Computed values

We ran r2SCAN+rVV10 on Ag3CuIn4Te8 in P-4 and found that its ab-plane effective electron mass is 0.070 m₀ and its me*[001] is 0.071 m₀. We ran r2SCAN on Ag2NiTi2Se6 in P-31m, trigonal and found that its ab-plane effective electron mass is 1.2 m₀ and its me*[001] is 4.8 m₀. We ran r2SCAN on spinel Cu2GeO4 in I41/amd, tetragonal and found that its ab-plane effective electron mass is 6.5 m₀. When Mn3In2F8 in C2/m is calculated with r2SCAN+U+rVV10, the electron effective mass in a direction tilted 2 degrees from the c axis is 0.63 m₀, the electron effective mass along the b axis is 1.2 m₀ and the effective mass of electrons at an angle of 2° to the normal of the (100) plane is 3.4 m₀.